{"formula": "the intermediate in the aqueous cleavage of the Y-O bond of Y(OH)2(H2O)-OSi(OH)3 (a cluster model of a silicate of Y) by H2O2 (keeping its O-O bond)", "case": "3 further explicit waters, etchant at 1 mol/L, a path on which the metal first binds the new group; at this point: with the bond whole and a new group other than water on the metal", "xc": "B3LYP-D4/C-PCM", "r(Y–O_leaving) [Å]": 2.273}
{"formula": "amorphous In-Ga-O with In:Ga = 1:5", "case": "O atom (bonded to 3 Ga; 2.48 Å from the defect) at interstitial H (charge -1; as H on metal; nearest metals Ga at 1.6 Å, Ga at 1.9 Å, Ga at 2.6 Å, Ga at 2.9 Å and Ga at 3.0 Å)", "xc": "r2SCAN", "remark": "not checked against measurements; a learned potential made the glass; usually not the lowest form at this charge; without the cell's charged background, about 0.2 eV higher per unit of positive charge; with the core hole its sign may differ", "initial-state O 1s binding energy relative to the average for oxygen in the defect-free film [eV]": -0.50, "initial-state contribution to the O 1s binding energy shift, referenced to the same atom with no defect present [eV]": -0.17}
{"formula": "(0001)-oriented β-Si3N4 covered by NH2 and NH species at respective areal densities of 6.0 and 6.0 per nm²", "case": "etch step (*N)2(*NH)Hf(NH2) + HF(g) → (*N)2(*NH)HfF + NH3(g) (HF replacing NH2; Hf in place of the reacting Si atom; the site also has a dative bond to *NH), A_cell = 1.50 nm²", "xc": "RPBE//r2SCAN+rVV10", "remark": "not checked against measurements", "net energy change from isolated reactants to isolated products [eV]": -1.49, "energy of the adsorbed products relative to the separated reactants [eV]": -1.54, "E_des of the gaseous product [eV]": 0.05}
{"formula": "ruthenium", "sg": "Fm-3m, cubic", "case": "[210] tensile deformation with full transverse and shear relaxation", "xc": "r2SCAN", "stored elastic energy at 1% elongation [meV atom⁻¹]": 1.7, "stored elastic energy at 2.5% elongation [meV atom⁻¹]": 10.6, "stored elastic energy at 5% elongation [meV atom⁻¹]": 40.7}
{"formula": "rhombohedral LAO", "case": "niobium-on-aluminum substitution (NbAl)", "xc": "HSE06", "closest niobium–oxygen distance, charge state -1 [Å]": 2.10, "niobium displacement from the lattice site in the -1 charge state [Å]": 0.00}
{"formula": "exchange reaction MoO2Br2(g) + TiCl4(g) → MoO2BrCl(g) + TiBrCl3(g)", "xc": "PBE0-D3(BJ)//ωB97X-D3(BJ)", "remark": "not checked against measurements; a lower saddle may exist", "relative enthalpy ΔH of the singlet TS in step 1 of 2 at 298 K (separated reactants as zero) [kJ/mol]": 25.0}
{"formula": "O-vacancy defect near the interface of an amorphous HfO2 film on amorphous SiO2 (model #2)", "case": "0.3 Å into the amorphous HfO2 from interface 1, total charge 0, reaction: the O vacancy + H2 → 2 H on its cations", "xc": "r2SCAN", "remark": "one path at one site in one model; the H2 is bound to the site; may include a change elsewhere in the stack; the start was held apart, and is no minimum; a doubtful saddle; no saddle lies above both ends; only H's modes are counted; not checked against measurements", "ZPE(TS) − ZPE(initial state), H isotope [eV]": 0.000, "zero-point energy of the transition state minus that of the reactant state, with deuterium [eV]": 0.000, "zero-point energy correction to the reverse barrier for hydrogen [eV]": 0.019, "zero-point vibrational energy correction to the reverse activation barrier, deuterium isotope [eV]": 0.014, "change in reaction energy due to zero-point energy, for hydrogen [eV]": -0.019, "reaction-energy shift from zero-point motion for ²H [eV]": -0.014}
{"formula": "intergranular diffusion of Al along the Σ5 (210)[001] symmetrical tilt boundary in fcc Ir", "xc": "PBEsol", "remark": "the same calculation in r2SCAN missed its lab check", "Al_Ir–V_Ir pair migration barrier along [001] [eV]": 1.49, "Al_Ir–V_Ir pair migration barrier along [1-20] [eV]": 2.08, "activation energy for migration of the Al interstitial or interstitialcy along [001] [eV]": 1.62, "activation energy for migration of the Al interstitial or interstitialcy along [1-20] [eV]": 2.38}
{"formula": "Si0.5Ge0.5(100)-(2×1), with one Cl on each dimer atom", "case": "etch step Cl(g) → Cl (on the site's own Si), with the surface's Ge-Si parted (the first reaction of Cl• near the Si-Si back bond of (*Ge)(*Si)SiCl2; once the site has reacted with 1 Cl2), 1.22 nm² cell", "xc": "HSE06-D3(BJ)//r2SCAN+rVV10", "remark": "not checked against measurements; includes the strain of a crowded layer; one random arrangement of the alloy; without the halogen atom's spin-orbit coupling", "E_ads before reaction (negative = bound) [eV]": -0.28, "energy change from the separated reactants to the product [eV]": -2.34}
{"formula": "thermal ALD of platinum on Pt(111) with PtF6 as the precursor, followed by NH3 and then H2", "case": "doses: 10 Pa for 2 s then 100 Pa for 10 s then 100 Pa for 10 s, with 5 s purges", "xc": "a mean-field microkinetic model on optB88-vdW//rev-vdW-DF2 (worse than guessing on published processes)", "remark": "this model missed its lab check; saturation is unsure, as dense layers rebuild the surface; self-limited growth; the outcome rests on a by-product's vapour pressure, which is very unsure", "net growth per cycle (GPC) of Pt at 100 °C [atoms/nm²]": 4.1}
{"formula": "AlN(0001) with 0.75 F per top-layer Al atom", "case": "surface Al atom (bonded to 3 N, and to N of the adsorbate; 1.7 Å below the adsorbate-free surface's top heavy atom) beside intact adsorbed HNMe2, areal coverage of 1.00 per square nanometer", "xc": "HSE06 ΔSCF on r2SCAN+rVV10 geometries", "remark": "its lab check passed, but had no case like this; the slab has an unscreened polarization field; the slab's own field lowers the top's lines by roughly 0.55 eV against the substrate's; a bond of the surface opens", "Al 2p3/2 CLS relative to the substrate component [eV]": 0.11}
{"formula": "silicon carbide", "sg": "P6_3mc, hexagonal", "case": "Si_C at a 90° C-core Shockley partial on the (0001) basal plane, 4H polytype, Burgers vector 1/3⟨1-100⟩, line along ⟨11-20⟩, glide plane (0001), core structure: glide set, with the single-period reconstruction, one defect per 12.3 Å of line", "xc": "r2SCAN", "remark": "this method missed its lab check in Si; the clean core has a lower form, which was corrected for", "dislocation binding energy of the defect with charge 0, positive if attractive [eV]": 2.45, "dislocation binding energy of the defect with charge +1, positive if attractive [eV]": 2.96}
{"formula": "the aqueous conversion of [Sn(NO3)(OH)(H2O)] (roughly pyramidal, with the ion at the apex, singlet, ligand bound by 2 O) to [Sn(NO3)(OH)(H2O)2] (seesaw, singlet, ligand bound by 1 O)", "case": "balanced by liquid water; ligand, in any protonation state: nitrate", "xc": "LC-ωPBE-D3(BJ)/SMD//B3LYP-D4 with no outer waters", "remark": "not checked against measurements", "standard Gibbs free energy change at 25 °C [kJ/mol]": 8.5}
{"formula": "monoclinic HfO2(010) between Pt(111) electrodes", "case": "added O atom (bonded to 1 Pt at 2.00 Å and 2 Hf at 2.06 to 2.07 Å; 1.9 Å into the monoclinic HfO2(010) from the electrode's outer plane) at interstitial O (1.9 Å into the monoclinic HfO2(010) from the electrode's outer plane) in a stack", "xc": "LAK ΔSCF on r2SCAN geometries", "remark": "atoms' shifts narrowly missed their lab check; one small model of the interface; the shift's zero is unsure by a few tenths of an eV", "O 1s binding energy shift referenced to the average in defect-free monoclinic HfO2(010) at 3–5.5 Å from the metal [eV]": -0.89}
{"formula": "one CO molecule on free-standing monolayer 1H-MoS2 with a hole of one ring (three Mo and three S columns)", "case": "chemisorbed", "xc": "rev-vdW-DF2 on r2SCAN+rVV10 geometries", "remark": "one such state, which may not be the lowest", "total spin magnetic moment [μB]": 2}
{"formula": "gaseous GeF2(OH)", "case": "name: difluoro(hydroxo)germanium", "xc": "G0W0@ωB97X-D3(BJ)//ωB97X-D3(BJ)", "remark": "not checked against measurements", "binding energy of occupied level 7 counted down from the HOMO, degenerate levels counted once [eV]": 15.4, "binding energy of occupied level 8 counted down from the HOMO, degenerate levels counted once [eV]": 15.7, "binding energy of occupied level 9 counted down from the HOMO, degenerate levels counted once [eV]": 16.2, "binding energy of occupied level 10 counted down from the HOMO, degenerate levels counted once [eV]": 16.8, "binding energy of occupied level 11 counted down from the HOMO, degenerate levels counted once [eV]": 17.5, "binding energy of occupied level 12 counted down from the HOMO, degenerate levels counted once [eV]": 17.8}
{"formula": "single Sc atom on free-standing ML 1H-MoSe2 with one empty Se column", "xc": "rev-vdW-DF2 on r2SCAN+rVV10 geometries", "remark": "the same calculation in r2SCAN+rVV10 missed its lab check", "depth of the deepest binding site below the free-atom energy (positive if bound) [eV]": 4.46, "transition-state energy for penetration relative to the free atom [eV]": -2.20, "relative energy of the deepest site (zero: adatom on pristine sheet) [eV]": -2.57, "energy relative to an adatom on the pristine sheet at the transition state for passing through [eV]": -0.31}
{"formula": "Si(111), with one Cl on each top Si atom", "case": "etch step Br2(g) → 2 Br (near the surface, with no covalent bond to it), with none of the surface's bonds parted (the first reaction of Br2 near the Si-Si back bond of (*Si)3SiCl), 1.15 nm² cell", "xc": "r2SCAN+rVV10", "remark": "not checked against measurements", "E_ads before reaction (negative = bound) [eV]": -0.20}
{"formula": "RuSi", "sg": "Pm-3m", "case": "Na migration by the interstitial mechanism", "xc": "r2SCAN", "Na magnetic moment in the lowest-energy configuration [μB]": 0, "ground-state relaxation volume [Å3]": 26.9, "minimum Na-Ru distance in the ground state [Å]": 2.64, "minimum Na-Si distance in the ground state [Å]": 2.72}
{"formula": "amorphous InGaZnO_x (In/Ga/Zn molar ratio 2/3/1)", "case": "O atom (bonded to 3 In and 1 Zn; 3.16 Å from the defect) at interstitial H (charge -1; as H on metal; nearest metals Ga at 1.6 Å, In at 2.0 Å, Zn at 3.0 Å, Ga at 3.1 Å and In at 3.5 Å)", "xc": "LAK on r2SCAN geometries", "remark": "such values missed their lab check; a learned potential made the glass; usually not the lowest form at this charge; includes a lasting rearrangement of the glass", "electric quadrupole coupling constant C_Q of the O-17 nucleus [MHz]": -1.39}
{"formula": "SiI2 adsorbed on Si-terminated Mo3Si(110) precovered with 14.8 F per nm²", "case": "slab cell with a surface area of 1.35 nm²", "xc": "rev-vdW-DF2", "remark": "the surface itself rearranges; the layer has a lower arrangement that the search missed; may include a further rebuilding of the surface", "shortest adsorbate-to-substrate Si–Mo bond distance [Å]": 2.50, "shortest adsorbate-surface Si-Si bond length [Å]": 2.92, "longest I–Si bond in the adsorbed species [Å]": 2.47}
{"formula": "clean W(110)", "case": "N atom (in C12H30MoN4; bonded to 2 C and Mo, and to W of the surface) of reacted Mo(NtBu)2(NMe2)2 (split into C10H24MoN3 (on W) and C2H6N (on W)), areal coverage of 0.67 per square nanometer", "xc": "r2SCAN ΔSCF on r2SCAN+rVV10 geometries", "remark": "not checked against measurements; other products may be lower", "core-level N 1s binding-energy shift (relative to N bonded to 2 C and Mo in gaseous Mo(NtBu)2(NMe2)2, after adding the adsorbate-free surface's work function) [eV]": -0.11, "initial-state part of the N 1s shift (relative to N bonded to 2 C and Mo in gaseous Mo(NtBu)2(NMe2)2, after adding the adsorbate-free surface's work function) [eV]": 1.84, "final-state (screening) part of the N 1s shift (relative to N bonded to 2 C and Mo in gaseous Mo(NtBu)2(NMe2)2, after adding the adsorbate-free surface's work function) [eV]": -1.95}
{"formula": "gas-phase dissociative ionization e⁻ + NbF5(py) → NbF5⁺ + pyridine + 2 e⁻", "case": "py: pyridine", "xc": "r2SCAN-D4//ωB97X-D3(BJ)", "remark": "not checked against measurements", "thermochemical reaction threshold ΔE(0 K) [eV]": 14.49}
{"formula": "RhO(acac) on Rh(100)", "case": "acac: acetylacetonate", "xc": "rev-vdW-DF2", "shortest adsorbate-surface Rh-Rh bond length [Å]": 2.55, "shortest adsorbate-to-substrate C–Rh bond distance [Å]": 2.17, "shortest adsorbate-to-substrate O–Rh bond distance [Å]": 1.99, "largest C-C bond length inside the adsorbate [Å]": 1.52, "longest Rh–O bond in the adsorbed species [Å]": 2.04, "longest C–O bond in the adsorbed species [Å]": 1.39}
{"formula": "ferroelectric strontium bismuth tantalate", "case": "interstitial silver (Ag_{i}), μ_i = μ_i(pure element) for every species", "xc": "HSE06", "remark": "a lower state may be missing; not checked against measurements", "defect formation enthalpy with the Fermi energy at midgap [eV]": 1.81, "equilibrium charge state for a mid-gap Fermi level [e]": 1, "formation energy at the VBM for charge state +3 [eV]": -2.11, "formation energy at the VBM for charge state +1 [eV]": -0.07}
{"formula": "ordered Hf0.5Zr0.5O2", "sg": "Pc, monoclinic", "case": "gold-on-hafnium substitution (AuHf), total spin moment of 1 μB in the 0 charge state and 0 μB in the -1 charge state", "xc": "r2SCAN", "remark": "such values missed their lab check", "Franck–Condon shift d_FC in charge state 0, from the geometry of charge state -1 [eV]": 0.91, "Huang–Rhys factor in charge state 0, starting from the geometry of charge state -1": 27, "energy of the effective phonon mode at charge 0, 1D configuration coordinate for the 0/-1 transition [meV]": 27, "Franck–Condon shift d_FC in charge state -1, from the geometry of charge state 0 [eV]": 1.07, "Huang–Rhys factor in charge state -1, starting from the geometry of charge state 0": 36, "energy of the effective phonon mode at charge -1, 1D configuration coordinate for the 0/-1 transition [meV]": 24}
{"formula": "Ga2O3 in the amorphous state", "case": "Ga atom (bonded to 4 O; to 5 O without the defect; 2.46 Å from the defect) at an O vacancy (charge +2; the missing O was bonded to 3 Ga; nearest metals Ga at 1.8 Å, Ga at 2.5 Å, Ga at 2.5 Å, Ga at 2.5 Å and Ga at 3.1 Å)", "xc": "r2SCAN", "remark": "such values missed their lab check; a learned potential made the glass; includes a lasting rearrangement of the glass", "⁷¹Ga quadrupolar coupling constant C_Q [MHz]": 19.4, "η (EFG)": 0.67}
{"formula": "aqueous-phase scission of the molybdenum–oxygen bond in MoO2(OH)-OMoO2OH (a molecular model for MoO3) by H3PO4", "case": "1 M etchant, 4 more waters treated explicitly, bond from the metal to the incoming group forms first", "xc": "r2SCAN-D4/SMD//B3LYP-D4", "remark": "this method missed its lab check; the metal has fewer neighbors than in many solids, so may react far more easily than its film; the metal may hold too few waters; ωB97M-V's barriers on metals are below measured ones; forms with a further bridge, which can be much lower, were left out", "Gibbs free energy barrier at 25 °C (largest rise from the reactants or any preceding minimum) [kJ/mol]": 40.1, "common logarithm of the transition-state theory (TST) rate per bond per second in 1 molar etchant at 25 °C": 5.8}
{"formula": "substitutional nitrogen impurity (N_O) in an amorphous oxide of Ga and Zn in the atomic ratio 1:2", "case": "mean of 4 sites, coordination of the replaced O: 1 Ga + 3 Zn", "xc": "HSE06", "remark": "a learned potential made the glass; not checked against measurements, and a related check on crystals missed", "O vacancy filling energy relative to ½N2 (q = 0 empty, q = -1 filled, E_F at the CBM, negative if exothermic) [eV]": 0.10, "O vacancy filling energy relative to ½N2 (q = +2 empty, q = -1 filled, E_F at the CBM, negative if exothermic) [eV]": -0.68}
{"formula": "the gas-phase silylation Hf(N(CH3)2)4 + SiHCl3 → Hf(N(CH3)2)3(SiCl3) + HN(CH3)2", "xc": "ωB97X-D3(BJ)", "entropy of reaction at 298 K and 1 bar [J/(mol K)]": -14.3, "reaction zero-point energy change ΔE_ZPE [kJ/mol]": 13.1}
{"formula": "H-terminated diamond(111), with one H on each top C atom", "case": "ordered monolayer of the alkene C12H7F17 (C-H* + R-CH=CH2 → C-CH2CH2R*, R = 1H,1H,2H,2H-perfluorodecyl), 2.61 molecules/nm², 1 per cell", "xc": "r2SCAN+rVV10 on rev-vdW-DF2 geometries", "remark": "not checked against measurements", "reaction energy per molecule relative to the uncoated surface and gas-phase molecules (negative = favorable) [eV]": -1.08}
{"formula": "CH3CH2CH2CH2 adsorbate on a Si/Ti-terminated (131) slab of C54-type TiSi2 (bulk axes a < b < c)", "xc": "rev-vdW-DF2", "q_Bader(ads) [e]": -0.64, "work function change upon adsorption at one adsorbate per 1.11 nm² [eV]": -0.53, "highest harmonic wavenumber of the adsorbate [cm-1]": 3016}